First-principles data

Au2InPd (P3m1, No. 156) by MS2 -> calculated band-gap energy 0.00 eV
2H-Se2W (P63/mmc, No. 194), (0001) biaxial strain, ε = +1.5% by rev-vdW-DF2 -> relative change in the (0001) interplanar spacing -0.668 %
inverse perovskite OSnSr3, -1% uniaxial strain parallel to [110] by PET-MAD-S 1.6 (machine-learned potential) -> strain energy 0.768 meV atom⁻¹, uniaxial tensile stress (negative in compression) -0.913 GPa
PbPdRuZn (P4mm, No. 99), biaxially strained by +1.6% in the (001) plane, cell otherwise fixed by PET-MAD-S 1.6 (machine-learned potential) -> strain energy 7.176 meV atom⁻¹, average in-plane normal stress (+ tensile, − compressive) 4.274 GPa